{"compound": "AgBiF6Rb2", "space_group": "Fm-3m, no. 225", "method": "the Bethe-Salpeter equation (on r2SCAN's bands)", "binding energy of the lowest singlet exciton by the Bethe-Salpeter equation [eV]": 2.164, "height of the first bright exciton above the lowest singlet [meV]": 1166, "total oscillator strength of the first bright exciton [per nm³]": 4.73, "best-polarised oscillator strength of the first bright exciton [per nm³]": 4.7, "height of the lowest singlet exciton above the lowest triplet [meV]": 364.3}
{"compound": "sodium azide", "space_group": "Cm, no. 8", "method": "r2SCAN meta-GGA", "static dielectric constant": 5, "lab value": "NaN3 (R-3m): static permittivity = 6.4"}
{"compound": "LaN2PaSe", "space_group": "Amm2, no. 38", "method": "r2SCAN meta-GGA", "calculated least direct gap [eV]": 2.17}
{"compound": "CuHfLiS3", "space_group": "Cmc21, no. 36", "method": "r2SCAN meta-GGA", "calculated least direct gap [eV]": 1.26}